{"formula": "WMo2Se3Te3", "case": "neutral tellurium-on-selenium antisite defect (next to 3 Mo) in a sheet, 27-atom supercell", "xc": "DFT (r2SCAN)", "remark": "doubtful", "ionization potential (IP) [eV]": 5.0}
{"formula": "Ca3Ga2O6", "sg": "I4/mmm", "case": "(101) slab, slab thickness = 3.7 Å", "xc": "hybrid DFT (HSE06)", "ionization potential (IP) [eV]": 6.5}
{"formula": "Cs2PdTe2", "sg": "Immm", "case": "(010) slab, slab thickness = 8.2 Å", "xc": "hybrid DFT (HSE06)", "ionization potential (IP) [eV]": 4.2}
{"formula": "MgSc2SnO6", "case": "thin (10-10)-oriented layer, ~9 Å thick, indexed on the ordered crystal's axes", "xc": "hybrid DFT (HSE06)", "ionization potential (IP) [eV]": 6.2}
{"formula": "SrGeN2", "sg": "P21/c", "case": "(001) slab, slab thickness = 13.1 Å", "xc": "DFT (LDA)", "ionization potential (IP) [eV]": 3.5}
{"formula": "CdCN2", "sg": "I-42d", "case": "(110) slab, slab thickness = 10.3 Å", "xc": "r2SCAN+D3(BJ)", "ionization potential (IP) [eV]": 6.1}
{"formula": "Ga2AlSb3", "sg": "P63mc", "case": "(10-10) slab, slab thickness = 11.2 Å", "xc": "DFT (PBEsol)", "ionization potential (IP) [eV]": 4.6}
{"formula": "ordered Cd0.2Hg0.8Se0.4Te0.6", "sg": "R3m", "case": "(11-20) slab, slab thickness = 6.8 Å", "xc": "DFT (r2SCAN)", "ionization potential (IP) [eV]": 5.3}
{"formula": "Li4BaBi2", "sg": "R-3m", "case": "(10-10) slab, slab thickness = 7.0 Å", "xc": "HSE12", "remark": "doubtful: the cells may differ in a second way, such as a distortion that only some of them made, so their differences needn't come from the stated change", "ionization potential (IP) [eV]": 3.2}
{"formula": "MgO2", "sg": "Pa-3", "case": "(110) slab, slab thickness = 6.8 Å", "xc": "HISS", "ionization potential (IP) [eV]": 7.0}
{"formula": "Hf2PtSi2", "sg": "P4/mbm", "case": "(100) slab, slab thickness = 6.3 Å", "xc": "HSE03+SOC", "remark": "doubtful: this k-mesh is coarse for a metal", "ionization potential (IP) [eV]": 4.0}
{"formula": "RuCoPbO6", "sg": "P312", "case": "(11-20) surface, 7.6 Å film", "xc": "DFT (r2SCAN)", "remark": "doubtful", "ionization potential (IP) [eV]": 6.2}